First-principles data

α-cristobalite SiO₂(101) with a single-silanol density of 4.9 nm⁻², band of the Si-O stretch of OH bonded to Si (mixed with the motion of the slab's own bonds; 3 modes per cell) at the reacting site before the step O-HfBr3* + H2O → O-HfBr2(OH)* + HBr (earlier: HfBr4 binds at O-H and loses Br as HBr), 1.6 nm² cell; r2SCAN+rVV10 (remark: not checked against measurements); infrared intensity per cell for polarization perpendicular to the surface 34 km/mol
2×1-reconstructed (100) face of silicon with each row consisting of identically oriented OH–Si–Si–H dimers, band of the symmetric Si-O stretch of O bonded to two Si (mixed with the symmetric Si-C stretch of CH3 bonded to Si; one mode per cell) at the reacting site after the step O-H* + SiMe3(NMe2) → O-SiMe3* + HNMe2, 1.2 nm² cell; r2SCAN+rVV10 (remark: not checked against measurements; the product may have lower forms); infrared intensity per cell for polarization perpendicular to the surface 0.4 km/mol
β-Si₃N₄(0001) with NH₂ and NH coverages of 6.0 and 6.0 nm⁻², band of the symmetric N-H stretch of NH2 bonded to Hf (2 modes per cell) at the reacting site after the step N-Hf(NH2)(NEtMe)2* + NH3 → N-Hf(NH2)2(NEtMe)* + HNEtMe (earlier: Hf(NEtMe)4 binds at N-H and loses NEtMe as HNEtMe, then NH3 replaces the grafted group's NEtMe with NH2, releasing HNEtMe), 1.5 nm² cell; PBEsol (remark: not checked against measurements; the product may have lower forms); infrared intensity per cell for polarization perpendicular to the surface 3.8 km/mol
amorphous InGaZnO4 with 6.9 OH per nm², band of the symmetric C-H stretch of CH3 bonded to Sn (3 modes per cell) at the reacting site before the step O-SnMe3* + H2O → O-SnMe2(OH)* + CH4 (earlier: SnMe4 binds at O-H and loses Me as CH4), 1.2 nm² cell; PBEsol (remark: not checked against measurements; one small patch, and a learned potential made the glass; rough, from few k-points); infrared intensity per cell, sum of the two in-plane polarizations 34 km/mol